First-principles data

crystal; symmetry; method; remark; net magnetic moment [μB/atom]
Cu2Co3Ni3; R-3m; GGA-PBE; -; 0.9
CdMnSe2; Pm; DFT-LDA; -; 0.0
PtCoRuTa; P4mm, #99; MS2; doubtful; 0.3
C14 Laves phase TiFe2; P63/mmc; rSCAN; doubtful; 1.0